Relaxed structures from a DFT study of interstitial Ru inside the layer in free-standing monolayer 2H-WSe2

They can include metastable forms and reference structures, such as a clean host or a free molecule. Learned potentials proposed many of the starting structures, and made any amorphous part.

A slab (RuSe72W36, charge +2), relaxed in HSE06:
109
Lattice="19.7233 0 0 -9.8616 17.0809 0 0 0 19" pbc="T T F"
Se -7.972 15.934 7.669
Se -1.657 5.002 7.773
Se -4.909 10.416 7.833
Se 8.211 10.389 7.849
Se 11.511 10.379 7.834
Se -1.631 10.459 7.847
Se -6.486 13.169 7.798
Se 9.879 13.207 7.834
Se -3.251 13.266 7.836
Se 4.772 16.038 7.776
Se -4.863 16.1 7.848
Se 3.222 1.896 7.897
Se 6.56 1.892 7.858
Se 9.85 1.892 7.87
Se 13.152 1.887 7.891
Se -0.016 2.068 7.916
Se 4.917 4.726 7.878
Se 8.206 4.724 7.864
Se 11.499 4.723 7.872
Se 14.793 4.745 7.881
Se 1.638 4.837 7.877
Se 3.299 7.609 7.864
Se 6.57 7.561 7.857
Se 9.852 7.552 7.853
Se 13.142 7.567 7.851
Se -3.305 7.659 7.855
Se 0.021 7.68 7.862
Se 4.929 10.415 7.856
Se 1.647 10.454 7.852
Se 3.261 13.247 7.865
Se 6.549 13.235 7.858
Se 0.005 13.284 7.855
Se -1.635 16.122 7.851
Se 1.603 16.124 7.874
Se 8.16 16.06 7.879
Se 16.5 1.887 7.987
Ru -9.458 16.482 9.395
W 4.91 2.811 9.531
W 8.2 2.833 9.531
W 11.494 2.827 9.54
W 3.289 5.727 9.539
W 6.568 5.675 9.531
W 9.851 5.67 9.527
W 13.145 5.689 9.531
W -3.304 5.79 9.537
W -0.008 5.816 9.547
W 4.945 8.531 9.527
W 8.214 8.504 9.519
W 11.499 8.504 9.513
W -1.645 8.591 9.526
W 1.665 8.586 9.531
W 14.772 8.556 9.516
W 9.875 11.325 9.5
W 13.17 11.327 9.498
W -3.278 11.383 9.511
W 0.005 11.397 9.524
W 3.285 11.363 9.528
W 6.574 11.351 9.519
W -8.101 14.097 9.47
W 8.209 14.146 9.508
W -4.9 14.178 9.496
W -1.637 14.226 9.519
W 1.63 14.221 9.533
W 4.893 14.193 9.536
W -6.571 16.969 9.485
W 3.249 17.045 9.549
W -3.263 17.075 9.518
W -0.027 17.075 9.534
W 18.297 0.882 9.613
W 14.767 2.866 9.558
W 1.646 2.982 9.566
W -1.618 3.364 9.58
W 6.228 16.833 9.564
Se 9.908 13.219 11.148
Se 3.231 1.854 11.162
Se 6.557 1.879 11.196
Se 9.841 1.891 11.2
Se 13.134 1.889 11.209
Se 16.469 1.894 11.177
Se 4.924 4.722 11.19
Se 8.208 4.727 11.196
Se 11.495 4.734 11.193
Se 14.783 4.769 11.204
Se 1.65 4.859 11.224
Se 3.305 7.62 11.201
Se 6.578 7.569 11.194
Se 9.857 7.565 11.186
Se 13.137 7.586 11.188
Se -3.317 7.68 11.196
Se 0.017 7.7 11.207
Se -4.922 10.432 11.182
Se 4.938 10.419 11.193
Se 8.227 10.399 11.176
Se 11.513 10.395 11.171
Se -1.643 10.469 11.193
Se 1.644 10.459 11.203
Se -6.509 13.189 11.177
Se 3.259 13.238 11.198
Se 6.573 13.233 11.184
Se -3.272 13.269 11.181
Se -0.008 13.282 11.195
Se -8.052 15.959 11.206
Se 8.214 16.037 11.208
Se -4.893 16.089 11.153
Se -1.652 16.114 11.196
Se 1.589 16.116 11.204
Se -0.061 2.185 11.277
Se -1.679 5.047 11.331
Se 4.761 16.015 11.326

A slab (RuSe72W36, charge +1, net moment 1 μB), relaxed in HSE06:
109
Lattice="19.7233 0 0 -9.8616 17.0809 0 0 0 19" pbc="T T F"
Se 16.234 2.524 7.531
Se 8.661 15.642 7.528
Se -0.11 1.836 7.72
Se 3.288 1.873 7.829
Se 1.623 4.757 7.828
Se -1.658 4.95 7.793
Se -8.047 16.016 7.793
Se 6.583 1.894 7.905
Se 9.85 1.917 7.939
Se 13.097 1.931 7.941
Se 4.931 4.745 7.892
Se 14.689 4.902 7.944
Se 3.288 7.6 7.905
Se -3.315 7.672 7.937
Se 0.001 7.656 7.899
Se 4.942 10.419 7.939
Se -1.633 10.47 7.939
Se 1.658 10.463 7.921
Se 9.948 13.116 7.945
Se -6.518 13.22 7.937
Se 6.578 13.224 7.941
Se -3.254 13.278 7.939
Se 0.034 13.305 7.933
Se -4.874 16.1 7.899
Se -1.615 16.131 7.922
Ru 17.305 0.5 7.998
Se 8.214 4.753 7.95
Se 11.474 4.774 7.982
Se 6.58 7.584 7.95
Se 9.859 7.59 7.997
Se 13.121 7.631 7.995
Se -4.922 10.443 7.975
Se 8.229 10.396 7.982
Se 11.527 10.394 7.996
Se 3.34 13.309 7.957
Se 1.69 16.166 7.957
Se 5.072 16.213 7.952
W 17.95 3.014 9.348
W 9.941 16.884 9.347
W 1.581 2.81 9.431
W 4.898 2.83 9.532
W -0.01 5.716 9.513
W 3.257 5.673 9.532
W 8.266 14.126 9.549
W -6.559 17.061 9.513
W 6.588 0 9.572
W 9.861 0.019 9.594
W 13.205 0.046 9.625
W 8.195 2.848 9.598
W 11.475 2.862 9.624
W 14.722 2.941 9.55
W 6.549 5.679 9.595
W 9.833 5.693 9.647
W -3.288 5.758 9.563
W 4.921 8.52 9.598
W 8.203 8.516 9.647
W -4.934 8.564 9.647
W -1.638 8.57 9.592
W 1.651 8.552 9.571
W -6.555 11.372 9.647
W -3.266 11.399 9.62
W 0.022 11.406 9.596
W 3.304 11.377 9.593
W 6.573 11.354 9.624
W -8.162 14.2 9.563
W -4.902 14.223 9.592
W -1.616 14.243 9.596
W 1.675 14.252 9.599
W 4.999 14.261 9.625
W 13.103 5.747 9.657
W 11.498 8.536 9.677
W 9.885 11.321 9.658
W 6.439 17.004 9.904
Se -0.139 1.817 10.948
Se 3.196 1.896 11.143
Se 1.597 4.667 11.143
Se 6.523 1.897 11.229
Se 16.422 2.023 11.198
Se -1.637 4.744 11.169
Se 4.872 4.711 11.212
Se 3.261 7.547 11.229
Se 0.012 7.579 11.22
Se 3.317 13.274 11.247
Se -8.216 16.137 11.169
Se -4.935 16.149 11.22
Se 8.319 16.058 11.196
Se 1.648 16.162 11.248
Se 9.828 1.898 11.272
Se 13.145 1.944 11.269
Se 8.169 4.727 11.28
Se 11.473 4.745 11.311
Se 14.795 4.795 11.254
Se -3.262 7.609 11.271
Se 6.535 7.557 11.28
Se 9.835 7.576 11.325
Se 13.154 7.615 11.337
Se 1.656 10.435 11.252
Se 4.915 10.409 11.272
Se 8.202 10.41 11.311
Se 11.528 10.43 11.337
Se -4.898 10.457 11.308
Se -1.612 10.452 11.269
Se -6.546 13.297 11.271
Se -3.259 13.305 11.269
Se 0.031 13.303 11.26
Se 6.613 13.26 11.269
Se 9.907 13.262 11.254
Se -1.641 16.144 11.252
Se 4.786 16.048 11.472

A slab (RuSe72W36), relaxed in HSE06:
109
Lattice="19.7233 0 0 -9.8616 17.0809 0 0 0 19" pbc="T T F"
Se 16.269 2.512 7.517
Se 8.668 15.68 7.516
Se 0.036 1.918 7.71
Se 3.342 1.891 7.84
Se 1.665 4.795 7.84
Se -1.629 4.968 7.771
Se -8.017 16.033 7.771
Se 6.601 1.897 7.933
Se 4.952 4.757 7.919
Se 14.703 4.898 7.926
Se 3.299 7.615 7.932
Se -3.308 7.673 7.938
Se 0.012 7.666 7.914
Se 9.95 13.131 7.925
Se -6.514 13.226 7.938
Se -4.86 16.104 7.915
Se 9.849 1.905 7.965
Se 13.09 1.896 7.951
Se 8.223 4.753 7.971
Se 11.479 4.764 7.986
Se 6.585 7.591 7.971
Se 9.863 7.592 8.003
Se 13.126 7.63 7.994
Se -4.921 10.443 7.981
Se 4.931 10.424 7.964
Se 8.222 10.406 7.985
Se 11.527 10.399 7.993
Se -1.638 10.468 7.96
Se 1.644 10.456 7.953
Se 6.544 13.235 7.95
Se -3.259 13.275 7.96
Se 0.009 13.29 7.968
Se 3.284 13.273 7.982
Se -1.628 16.123 7.953
Se 1.632 16.134 7.982
Se 4.891 16.109 7.955
Ru 17.369 0.537 8.101
W -1.705 3.02 9.297
W -9.742 16.94 9.297
W 1.649 2.85 9.436
W 14.739 2.937 9.521
W -3.276 5.749 9.549
W 0.005 5.725 9.518
W 8.27 14.143 9.52
W -8.164 14.216 9.549
W -6.544 17.069 9.518
W 6.588 0.001 9.6
W 9.841 0.008 9.628
W 13.138 0.001 9.645
W 4.926 2.841 9.559
W 8.208 2.85 9.624
W 11.483 2.854 9.632
W 3.28 5.692 9.559
W 6.567 5.689 9.619
W 13.116 5.739 9.648
W 4.929 8.53 9.623
W -4.933 8.56 9.647
W -1.638 8.565 9.605
W 1.651 8.552 9.6
W 9.885 11.336 9.647
W -6.558 11.376 9.647
W -3.275 11.394 9.638
W 0.006 11.394 9.629
W 3.284 11.365 9.627
W 6.57 11.364 9.632
W -4.907 14.226 9.605
W -1.635 14.236 9.63
W 1.638 14.231 9.639
W 4.927 14.223 9.645
W 9.847 5.695 9.655
W 8.212 8.527 9.655
W 11.503 8.539 9.675
W 6.337 16.945 9.798
Se -0.089 1.846 10.929
Se 16.454 1.981 11.103
Se 8.298 16.106 11.103
Se 3.226 1.899 11.162
Se -1.628 4.72 11.152
Se 1.614 4.691 11.161
Se 4.894 4.723 11.239
Se 14.813 4.773 11.235
Se 0.008 7.57 11.237
Se 9.896 13.289 11.234
Se -4.945 16.149 11.237
Se -8.231 16.157 11.152
Se 6.539 1.901 11.258
Se 9.842 1.901 11.295
Se 13.169 1.937 11.259
Se 8.19 4.736 11.298
Se 11.494 4.742 11.311
Se -3.265 7.589 11.269
Se 3.272 7.559 11.258
Se 6.553 7.572 11.298
Se 9.848 7.583 11.329
Se 13.158 7.606 11.331
Se -4.912 10.449 11.313
Se -1.631 10.437 11.292
Se 1.642 10.422 11.287
Se 4.925 10.42 11.294
Se 8.211 10.43 11.311
Se 11.522 10.439 11.331
Se 3.281 13.25 11.289
Se -6.566 13.305 11.269
Se -3.282 13.297 11.292
Se 0 13.285 11.3
Se 6.619 13.283 11.258
Se -1.658 16.138 11.287
Se 1.61 16.144 11.289
Se 4.746 16.025 11.484

A slab (RuSe72W36), relaxed in HSE06:
109
Lattice="19.7233 0 0 -9.8616 17.0809 0 0 0 19" pbc="T T F"
Se 4.678 16.003 7.731
Se 6.621 1.907 7.837
Se 9.879 1.902 7.831
Se 13.151 1.882 7.843
Se 0.032 2.116 7.801
Se 11.521 4.748 7.842
Se 14.807 4.733 7.843
Se 4.968 4.765 7.833
Se 8.245 4.757 7.839
Se -1.641 4.925 7.757
Se 1.693 4.85 7.809
Se -3.305 7.636 7.837
Se 0.015 7.642 7.833
Se 3.315 7.621 7.834
Se 6.599 7.603 7.836
Se 9.875 7.603 7.835
Se 13.149 7.597 7.838
Se -4.932 10.448 7.828
Se -1.645 10.436 7.83
Se 1.628 10.426 7.827
Se 4.922 10.424 7.828
Se 8.224 10.451 7.843
Se 11.507 10.455 7.84
Se 3.208 13.211 7.823
Se 6.498 13.246 7.849
Se -3.255 13.252 7.828
Se -0.019 13.256 7.825
Se 9.851 13.318 7.837
Se 7.967 16.027 7.792
Se -8.014 16.112 7.812
Se -4.754 16.079 7.771
Se -1.608 16.114 7.83
Se 1.573 16.099 7.831
Se 16.496 1.812 7.924
Se 3.358 1.88 7.894
Se -6.54 13.289 7.856
W 9.852 -0.001 9.5
Ru 0.97 0.465 9.5
W 18.376 0.657 9.5
W 11.516 2.841 9.5
W 14.793 2.829 9.5
W 4.998 2.876 9.499
W 8.255 2.855 9.499
W 1.685 3.025 9.5
W -1.619 3.193 9.5
W -3.286 5.745 9.5
W 3.33 5.738 9.5
W 6.601 5.71 9.499
W 9.882 5.708 9.5
W 13.167 5.696 9.5
W 0.02 5.766 9.5
W 4.951 8.55 9.5
W 8.236 8.55 9.5
W -4.942 8.567 9.5
W -1.643 8.56 9.5
W 1.658 8.557 9.5
W 11.509 8.551 9.5
W 3.26 11.344 9.5
W -6.558 11.387 9.5
W -3.281 11.372 9.5
W -0.009 11.374 9.5
W 6.544 11.364 9.5
W 9.868 11.419 9.5
W -8.205 14.241 9.5
W -4.846 14.236 9.499
W -1.63 14.212 9.5
W 1.599 14.193 9.5
W 4.793 14.18 9.5
W 8.167 14.165 9.5
W 6.174 16.782 9.5
W -6.298 16.929 9.5
W 3.199 17.034 9.5
W -3.218 17.066 9.499
Se 16.496 1.812 11.076
Se 3.358 1.88 11.105
Se -6.54 13.289 11.143
Se 6.621 1.907 11.161
Se 9.879 1.902 11.168
Se 13.151 1.882 11.157
Se 0.033 2.116 11.199
Se 11.521 4.748 11.157
Se 14.807 4.733 11.157
Se 4.968 4.765 11.166
Se 8.245 4.757 11.16
Se -1.641 4.925 11.243
Se 1.694 4.85 11.19
Se -3.305 7.636 11.163
Se 0.015 7.642 11.167
Se 3.315 7.621 11.166
Se 6.599 7.603 11.164
Se 9.875 7.603 11.164
Se 13.149 7.597 11.161
Se -4.932 10.448 11.171
Se -1.645 10.436 11.17
Se 1.628 10.426 11.172
Se 4.922 10.424 11.172
Se 8.224 10.451 11.156
Se 11.507 10.455 11.159
Se 3.208 13.211 11.177
Se 6.498 13.246 11.151
Se -3.255 13.252 11.171
Se -0.019 13.257 11.175
Se 9.852 13.317 11.162
Se 7.967 16.027 11.208
Se -8.014 16.112 11.188
Se -4.754 16.079 11.228
Se -1.608 16.114 11.169
Se 1.573 16.099 11.168
Se 4.678 16.003 11.269

A slab (RuSe72W36, charge -1, net moment 1 μB), relaxed in HSE06:
109
Lattice="19.7233 0 0 -9.8616 17.0809 0 0 0 19" pbc="T T F"
Se 16.284 2.498 7.508
Se 8.661 15.7 7.509
Se 0.054 1.929 7.762
Se -1.631 4.983 7.805
Se -8.005 16.023 7.805
Se 3.341 1.888 7.893
Se 1.662 4.796 7.893
Se 6.598 1.892 7.98
Se 9.846 1.897 8.006
Se 13.088 1.876 7.981
Se 8.219 4.749 8.011
Se 4.947 4.754 7.968
Se 11.48 4.758 8.016
Se 14.71 4.896 7.955
Se 3.295 7.614 7.98
Se 6.579 7.59 8.011
Se 9.86 7.59 8.037
Se 13.127 7.629 8.025
Se -3.308 7.68 7.976
Se 0.01 7.67 7.962
Se -4.921 10.444 8.02
Se 4.922 10.425 8.006
Se 8.217 10.409 8.016
Se 11.527 10.4 8.025
Se -1.642 10.467 8.006
Se 1.636 10.453 8.001
Se 9.951 13.138 7.955
Se -6.509 13.222 7.976
Se 6.525 13.243 7.981
Se -3.261 13.272 8.006
Se -0.003 13.283 8.018
Se 3.257 13.262 8.02
Se -4.858 16.101 7.962
Se -1.634 16.118 8.001
Se 1.608 16.117 8.02
Se 4.835 16.076 8.003
Ru 17.49 0.609 8.195
W -1.688 3.053 9.341
W -9.706 16.939 9.341
W 1.651 2.851 9.49
W 14.754 2.928 9.529
W 8.269 14.16 9.529
W 4.928 2.838 9.608
W -0.002 5.734 9.565
W 3.278 5.695 9.608
W -3.276 5.758 9.583
W -1.643 8.567 9.65
W 1.648 8.553 9.648
W -8.157 14.211 9.583
W -4.908 14.221 9.65
W -6.541 17.058 9.565
W -3.274 17.078 9.648
W 9.835 0 9.673
W 8.208 2.847 9.665
W 11.486 2.849 9.662
W 6.566 5.688 9.661
W 9.848 5.692 9.688
W 13.116 5.736 9.675
W 4.926 8.531 9.665
W 8.21 8.529 9.688
W 11.502 8.539 9.706
W -4.936 8.56 9.683
W 9.883 11.337 9.675
W -6.56 11.373 9.683
W -3.279 11.392 9.682
W -0.002 11.389 9.679
W 3.274 11.364 9.673
W 6.567 11.369 9.662
W -1.642 14.231 9.679
W 1.623 14.222 9.688
W 4.891 14.209 9.68
W 3.246 17.058 9.68
W 6.344 16.947 9.771
Se -0.089 1.846 10.97
Se 16.455 1.971 11.105
Se 8.291 16.111 11.105
Se 3.228 1.893 11.21
Se -1.636 4.739 11.204
Se 1.61 4.696 11.21
Se -8.219 16.141 11.204
Se 6.542 1.899 11.304
Se 9.85 1.902 11.331
Se 13.185 1.932 11.275
Se 4.895 4.724 11.284
Se 8.194 4.737 11.335
Se 11.499 4.738 11.339
Se 14.812 4.756 11.253
Se -3.274 7.589 11.308
Se 0.003 7.574 11.284
Se 3.273 7.563 11.304
Se 6.556 7.575 11.336
Se -1.639 10.434 11.339
Se 1.637 10.42 11.336
Se 4.929 10.426 11.331
Se 8.209 10.436 11.339
Se 3.268 13.245 11.34
Se -6.57 13.298 11.308
Se -3.289 13.291 11.339
Se 6.622 13.299 11.275
Se 9.882 13.295 11.253
Se -4.944 16.143 11.284
Se -1.662 16.135 11.335
Se 1.599 16.135 11.34
Se 9.848 7.583 11.359
Se 13.155 7.6 11.362
Se -4.919 10.445 11.352
Se 11.516 10.439 11.362
Se -0.011 13.279 11.35
Se 4.752 16.029 11.492

A slab (RuSe72W36, charge -2), relaxed in HSE06:
109
Lattice="19.7233 0 0 -9.8616 17.0809 0 0 0 19" pbc="T T F"
Se 16.318 2.452 7.486
Se 8.638 15.751 7.487
Se 0.037 1.919 7.771
Se -1.634 4.997 7.765
Se -7.995 16.014 7.765
Se 3.333 1.885 7.87
Se 1.656 4.79 7.87
Se 4.942 4.751 7.94
Se 14.727 4.882 7.925
Se -3.305 7.686 7.942
Se 0.011 7.674 7.935
Se -6.502 13.222 7.942
Se 9.948 13.16 7.927
Se -4.854 16.099 7.935
Se 6.598 1.891 7.951
Se 9.853 1.891 7.981
Se 13.103 1.852 7.97
Se 8.22 4.747 7.978
Se 11.489 4.751 7.983
Se 3.293 7.615 7.951
Se 6.577 7.592 7.979
Se 9.861 7.591 8
Se 13.132 7.628 7.986
Se -4.916 10.447 7.985
Se 4.921 10.434 7.982
Se 8.215 10.421 7.984
Se 11.528 10.406 7.987
Se -1.638 10.471 7.976
Se 1.637 10.457 7.977
Se -3.256 13.273 7.976
Se -0.002 13.283 7.998
Se 3.251 13.266 8.007
Se 6.512 13.267 7.971
Se -1.631 16.116 7.976
Se 1.609 16.109 8.006
Se 4.838 16.078 8.025
Ru 17.535 0.634 8.331
W -1.694 3.106 9.337
W -9.662 16.907 9.336
W 1.645 2.847 9.473
W 14.779 2.916 9.497
W -0.011 5.741 9.539
W 8.271 14.188 9.499
W -6.539 17.047 9.539
W 4.928 2.835 9.579
W 8.21 2.846 9.634
W 11.493 2.847 9.635
W 3.275 5.696 9.579
W 6.567 5.689 9.627
W 13.123 5.738 9.637
W -3.263 5.772 9.552
W 4.926 8.533 9.635
W -4.936 8.565 9.646
W -1.645 8.574 9.62
W 1.649 8.555 9.621
W 9.887 11.343 9.638
W -6.556 11.371 9.647
W 6.568 11.377 9.636
W -8.138 14.216 9.553
W -4.902 14.216 9.62
W -3.271 17.077 9.62
W 9.853 5.691 9.65
W 8.212 8.534 9.651
W 11.507 8.541 9.665
W -3.277 11.393 9.651
W -0.004 11.388 9.655
W 3.269 11.364 9.653
W -1.645 14.23 9.655
W 1.614 14.217 9.678
W 4.866 14.205 9.683
W 3.229 17.038 9.683
W -0.028 17.076 9.652
W 6.322 16.936 9.81
Se -0.095 1.843 10.945
Se 16.464 1.987 11.097
Se 8.308 16.113 11.098
Se 3.229 1.888 11.184
Se 1.606 4.698 11.184
Se -1.638 4.774 11.203
Se 14.818 4.756 11.213
Se 9.884 13.302 11.214
Se -8.19 16.122 11.203
Se 6.544 1.9 11.274
Se 9.853 1.905 11.302
Se 13.196 1.937 11.25
Se 4.896 4.724 11.251
Se 8.199 4.739 11.299
Se 11.506 4.741 11.302
Se -3.277 7.599 11.277
Se 0.002 7.581 11.255
Se 3.274 7.563 11.275
Se 6.56 7.576 11.3
Se 9.852 7.585 11.317
Se 13.156 7.6 11.322
Se -4.919 10.445 11.318
Se -1.642 10.434 11.313
Se 1.634 10.416 11.312
Se 4.933 10.426 11.303
Se 8.216 10.44 11.303
Se 11.517 10.44 11.323
Se 3.251 13.23 11.335
Se -6.563 13.29 11.277
Se -3.29 13.288 11.313
Se -0.022 13.272 11.332
Se 6.631 13.306 11.252
Se -4.939 16.139 11.254
Se -1.667 16.134 11.311
Se 1.577 16.128 11.334
Se 4.713 16.006 11.514

A slab (RuSe72W36, charge +2), relaxed in rev-vdW-DF2:
109
Lattice="19.8263 0 0 -9.9132 17.1701 0 0 0 19" pbc="T T F"
Se -1.654 4.944 7.736
Se 4.734 16.106 7.701
Se -4.791 16.157 7.731
Se 6.64 1.916 7.813
Se 9.927 1.916 7.807
Se 13.223 1.896 7.819
Se 0.035 2.149 7.766
Se 4.982 4.781 7.812
Se 8.281 4.776 7.816
Se 11.579 4.767 7.818
Se 14.885 4.755 7.82
Se 1.694 4.913 7.769
Se 6.627 7.632 7.807
Se 9.923 7.632 7.817
Se 13.216 7.625 7.81
Se -3.324 7.671 7.815
Se 0.007 7.695 7.812
Se 3.331 7.667 7.813
Se -4.96 10.491 7.814
Se -1.652 10.497 7.804
Se 1.636 10.491 7.802
Se 4.949 10.476 7.812
Se 8.268 10.491 7.814
Se 11.559 10.496 7.816
Se -6.539 13.322 7.795
Se -3.271 13.324 7.811
Se -0.015 13.339 7.804
Se 3.234 13.297 7.807
Se 6.507 13.289 7.798
Se 8.039 16.085 7.763
Se -8.075 16.151 7.806
Se -1.62 16.211 7.81
Se 1.592 16.198 7.809
Se 16.593 1.822 7.907
Se 3.328 1.88 7.886
Se 9.902 13.405 7.852
W 9.907 0.01 9.499
Ru 1.042 0.531 9.5
W 18.537 0.61 9.501
W 14.875 2.843 9.5
W 5.006 2.88 9.499
W 8.286 2.864 9.499
W 11.574 2.854 9.499
W 1.664 3.112 9.499
W -1.619 3.199 9.5
W 6.628 5.734 9.499
W 9.929 5.726 9.499
W 13.232 5.721 9.499
W -3.303 5.766 9.5
W 0.014 5.802 9.499
W 3.339 5.767 9.499
W -1.659 8.614 9.499
W 1.666 8.613 9.499
W 4.982 8.587 9.499
W 8.266 8.587 9.499
W 11.576 8.587 9.499
W 14.85 8.596 9.499
W -6.609 11.447 9.499
W -3.295 11.429 9.499
W -0.009 11.443 9.499
W 3.276 11.412 9.499
W 6.598 11.423 9.499
W 9.91 11.455 9.499
W 8.112 14.223 9.5
W -8.148 14.253 9.499
W -4.9 14.301 9.499
W -1.639 14.299 9.499
W 1.613 14.286 9.499
W 4.856 14.262 9.5
W 6.224 16.881 9.501
W -6.313 16.993 9.499
W 3.237 17.133 9.5
W -3.258 17.162 9.499
Se 16.593 1.822 11.094
Se 3.328 1.88 11.112
Se 9.903 13.405 11.146
Se 6.64 1.916 11.184
Se 9.926 1.916 11.191
Se 13.223 1.896 11.18
Se 0.035 2.15 11.234
Se 4.982 4.781 11.186
Se 8.281 4.776 11.181
Se 11.578 4.767 11.18
Se 14.884 4.755 11.179
Se 1.694 4.913 11.229
Se 6.627 7.632 11.19
Se 9.923 7.632 11.181
Se 13.216 7.625 11.188
Se -3.324 7.671 11.183
Se 0.008 7.695 11.186
Se 3.331 7.667 11.185
Se -4.96 10.492 11.184
Se -1.653 10.497 11.194
Se 1.636 10.491 11.195
Se 4.948 10.476 11.186
Se 8.268 10.491 11.185
Se 11.559 10.496 11.182
Se -6.539 13.322 11.202
Se -3.271 13.324 11.186
Se -0.016 13.339 11.193
Se 3.233 13.296 11.192
Se 6.507 13.288 11.202
Se 8.038 16.084 11.238
Se -8.074 16.151 11.192
Se -1.62 16.211 11.187
Se 1.591 16.198 11.189
Se -1.654 4.945 11.264
Se 4.733 16.105 11.299
Se -4.791 16.157 11.266

A slab (RuSe72W36, charge +1, net moment 1 μB), relaxed in rev-vdW-DF2:
109
Lattice="19.8263 0 0 -9.9132 17.1701 0 0 0 19" pbc="T T F"
Se -1.656 4.953 7.735
Se 4.74 16.104 7.707
Se -4.796 16.157 7.739
Se 6.638 1.914 7.816
Se 9.926 1.912 7.81
Se 13.225 1.893 7.821
Se 0.029 2.166 7.76
Se 4.981 4.782 7.813
Se 8.28 4.775 7.819
Se 11.579 4.766 7.821
Se 14.885 4.756 7.821
Se 1.694 4.918 7.772
Se 6.627 7.633 7.812
Se 9.923 7.631 7.816
Se 13.216 7.627 7.814
Se -3.325 7.677 7.816
Se 0.008 7.699 7.812
Se 3.331 7.67 7.814
Se -4.96 10.495 7.811
Se -1.654 10.499 7.807
Se 1.637 10.493 7.806
Se 4.948 10.479 7.81
Se 8.263 10.487 7.817
Se 11.563 10.493 7.818
Se -6.557 13.333 7.809
Se -3.274 13.324 7.811
Se -0.016 13.338 7.806
Se 3.237 13.295 7.806
Se 6.523 13.299 7.81
Se 9.902 13.372 7.837
Se 8.06 16.095 7.771
Se -8.099 16.162 7.812
Se -1.622 16.207 7.812
Se 1.594 16.194 7.812
Se 16.592 1.826 7.908
Se 3.329 1.884 7.888
W 9.907 0.005 9.5
Ru 1.041 0.555 9.502
W 18.541 0.636 9.501
W 14.877 2.844 9.5
W 5.005 2.883 9.5
W 8.286 2.863 9.5
W 11.574 2.852 9.5
W 1.664 3.115 9.5
W -1.624 3.211 9.5
W 6.626 5.733 9.5
W 9.929 5.727 9.5
W 13.233 5.72 9.5
W -3.306 5.774 9.5
W 0.013 5.81 9.5
W 3.342 5.772 9.5
W -1.658 8.616 9.5
W 1.664 8.614 9.5
W 4.98 8.593 9.5
W 8.27 8.583 9.5
W 11.571 8.584 9.5
W 14.852 8.602 9.5
W -6.602 11.443 9.5
W -3.299 11.431 9.5
W -0.008 11.443 9.5
W 3.28 11.413 9.5
W 6.589 11.419 9.5
W 9.911 11.447 9.5
W 8.163 14.219 9.5
W -8.199 14.252 9.5
W -4.894 14.301 9.5
W -1.642 14.295 9.5
W 1.615 14.282 9.5
W 4.85 14.262 9.5
W 6.242 16.88 9.5
W -6.331 16.991 9.5
W 3.238 17.13 9.5
W -3.257 17.159 9.5
Se 16.592 1.826 11.093
Se 3.329 1.884 11.112
Se 6.638 1.914 11.184
Se 9.926 1.912 11.19
Se 13.225 1.893 11.179
Se 0.029 2.168 11.241
Se 4.981 4.782 11.187
Se 8.28 4.775 11.181
Se 11.579 4.766 11.179
Se 14.885 4.756 11.179
Se 1.694 4.918 11.228
Se 6.627 7.633 11.188
Se 9.923 7.631 11.184
Se 13.216 7.627 11.186
Se -3.325 7.677 11.184
Se 0.008 7.699 11.188
Se 3.331 7.67 11.186
Se -4.96 10.495 11.188
Se -1.654 10.499 11.192
Se 1.637 10.493 11.194
Se 4.948 10.479 11.19
Se 8.263 10.487 11.183
Se 11.563 10.493 11.182
Se -6.556 13.333 11.191
Se -3.274 13.324 11.188
Se -0.016 13.338 11.194
Se 3.237 13.295 11.194
Se 6.523 13.298 11.19
Se 9.902 13.371 11.164
Se 8.059 16.095 11.23
Se -8.097 16.161 11.189
Se -1.622 16.207 11.188
Se 1.594 16.194 11.188
Se -1.656 4.954 11.264
Se 4.739 16.104 11.293
Se -4.797 16.157 11.26
